Crystal; Symmetry; System; Theory; Remark; Result
Sr3Au3Al2; P21/m; Ag substituting for Au (8-fold site), 1 in 12; PBEsol; -; substitution energy 1.01 eV
tetragonal NbPd3Zr4; P4/mmm; -; PET-MAD-S 1.6 (machine-learned potential); -; formation energy -0.45 eV/atom
Sc6In2O; Fm-3m; (111) surface, 15.4 Å film; HSE06; doubtful: it includes the strain energy of another functional's geometry; surface energy 1.22 J/m2
tetragonal Ag3La4Zn; P4/mmm; -; optB88-vdW; -; density of states within about 0.4 eV of the Fermi level 1.089 states/eV per atom
orthorhombic Al5Ni3Ru2; Cmmm; -; HSE06; -; formation energy -0.81 eV/atom
tetragonal Rh2W; I41/amd; (101) surface plane, film 7.6 angstroms in thickness; PBEsol; -; work function 4.65 eV
tetragonal GePd9Ti2; P4/mmm; Zn substituting for Pd (site 3 of 4), 1-in-36 replacement; PET-MAD-S 1.6 (machine-learned potential); -; substitution energy 0.25 eV
Sn3TeSe8; -; sheet; rVV10; -; ionization potential 5.69 eV